Computed values

Task: estimate the PBE result for TiGeSi in No. 43 ((001) in-plane biaxial strain of +0.8%).
Answer: volume per atom 15 Å³ per atom

Q: What does LAK give for MgIn in No. 221?
A: The DOS within ~0.4 eV of EF is 0.351 states/eV per atom.

Task: estimate the LDA result for tungsten(VI) sulfide in No. 129 (remark: doubtful: it includes the strain energy of another functional's geometry).
Answer: ΔEf -0.2 eV atom⁻¹

Task: estimate the MACE-MPA-0 (machine-learned potential) result for In2Al5BN8 in P3m1.
Answer: volume per atom 11 Å³ per atom

Q: What does HSE06@PBE give for Pb₂HfZrO₆ in No. 123?
A: The calculated band gap is 3.5 eV.

Task: estimate the PW91 result for WNb₃ in No. 123.
Answer: DOS within ~0.2 eV of EF 1.150 states/eV per atom

Q: What does PW91 give for LaPt₃B in No. 191?
A: The ΔEf is -0.7 eV atom⁻¹.

Q: What does PBEsol give for K₅AgTe₃ in No. 189?
A: The ΔEf is -0.8 eV atom⁻¹.

Task: estimate the PBE result for Ba₃HfTi₂O₉ in No. 38.
Answer: d_max from Hf to its first coordination shell 2.165 Å

Q: What does PBEsol give for CuBiPCl in No. 31?
A: The arithmetic mean of the Voigt and Reuss shear moduli is 19.63 GPa, the VRH Young's modulus is 51.57 GPa, the Poisson's ratio (Hill) is 0.314, the longitudinal sound speed in the polycrystalline material is 3.366 km s⁻¹ and the shear sound speed (polycrystalline) is 1.754 km s⁻¹.

Task: estimate the LDA result for Si₄C₃Ge in No. 25.
Answer: volume per atom 13 Å³ per atom

Q: What does PET-OMat-S (machine-learned potential) give for Na₂H₂PCl in No. 6?
A: The volume per atom is 19 Å³ per atom.

Task: estimate the LDA result for BaPbTi₂O₆ in No. 123 (keeping the BaPbHf₂O₆ lattice).
Answer: calculated band gap 1.6 eV

Task: estimate the r²SCANh result for HgZnTe₂ in No. 156.
Answer: calculated band gap 0.9 eV

Q: What does PET-MAD-S 1.6 (machine-learned potential) give for Tl₂ZnZrS₄ in No. 12?
A: The volume per atom is 23 Å³ per atom.

Task: estimate the PET-MAD-S 1.6 (machine-learned potential) result for AgCu₂Sb in No. 156.
Answer: C44 10.00 GPa

Q: What does PBE give for a sheet of Ti2PtS3Se3?
A: The ionization energy is 5.4 eV.

Task: estimate the SevenNet-0 (machine-learned potential) result for LaTiO₂S in No. 123.
Answer: bulk modulus B 143 GPa

Task: estimate the MACE-MPA-0 (machine-learned potential) result for 2H-SiC in P63mc.
Answer: arithmetic mean of the Voigt and Reuss shear moduli 161.7 GPa, VRH Young's modulus 388.8 GPa, C11 456.1 GPa, C12 132.8 GPa, C13 52.53 GPa and C33 572.7 GPa
Measurements on SiC (phase not stated) find a shear modulus of 170 GPa (polycrystal, 298 K). Measurements on SiC (α, P63mc) find a Young's modulus of 490 GPa (single crystal, whisker, tensile modulus along whisker axis).

Q: What does PBEsol give for PdNi in No. 166?
A: The DOS within ~0.4 eV of EF is 1.468 states/eV per atom, the degree of spin polarisation around EF is -60.27 % and the maximum site-projected spin moment is 0.818 μB.

Task: estimate the PET-OMAD-S (machine-learned potential) result for Zn2AsBr in R3m (+0.75% uniaxial strain along [11-20]).
Answer: volume per atom 25 Å³ per atom

Task: estimate the PBE result for Al₄PN₃ in No. 215 (remark: doubtful).
Answer: arithmetic mean of the Voigt and Reuss shear moduli 74.67 GPa, VRH Young's modulus 191.9 GPa, C11 215.6 GPa, C12 115.6 GPa, C44 97.66 GPa and Poisson's ratio (Hill) 0.285

Q: What does PBEsol give for Sr2HfZrO6 in C2/m (remark: doubtful)?
A: The hole eff. mass (directional harmonic avg.) is 2.232 m0.

Task: estimate the PBE result for RuCoNiSi₆ in No. 156.
Answer: DOS within ~0.2 eV of EF 0.385 states/eV per atom